DFT results

Crystal & Symmetry & Method & Result \\
\hline
TaIr$_2$Zn & Pmmm, no. 47 & r²SCAN & colour CIELAB (L*) 77; colour CIELAB (a*) 1; colour CIELAB (b*) 1; colour CIELAB (C*) 2 \\
AuF$_3$ & R$\bar{3}$c, no. 167 & r²SCAN & hole mass (in the ab plane) 0.27 m_e; hole mass (along c) 0.36 m_e \\
Ca$_2$NiIr & R3m, no. 160 & r²SCAN+rVV10 & largest spin moment within a sphere 0.25 μB \\
scheelite-type EuMoO$_4$ & - & r²SCAN & elastic constant (C16) -19.2 GPa \\
C$_{14}$H$_{15}$N$_3$O$_4$S & P$\bar{1}$, no. 2 & r²SCAN+rVV10 & field gradient Vzz (S) 20.7 ×10²¹ V/m²; field gradient's asymmetry (S) 0.69; quadrupole coupling size (S) 34.8 MHz; highest NQR line (S) 18.8 MHz \\
TlBa$_2$YCu$_2$O$_7$ & P4/mmm, no. 123 & r²SCAN & electron mass (in the ab plane) 0.67 m_e \\
CaRh4In6 & I-42m & r²SCAN & field gradient Vzz (Ca) 2.92 ×10²¹ V/m²; field gradient's asymmetry (Ca) 0.00; quadrupole coupling size (Ca) 2.88 MHz; highest NQR line (Ca) 0.618 MHz; field gradient Vzz (Rh) 6.61 ×10²¹ V/m²; field gradient's asymmetry (Rh) 0.01 \\
Ca$_2$Pt$_4$Zn$_3$Ga & P$\bar{4}$m2, no. 115 & r²SCAN & volume 18.5 Å³ per atom \\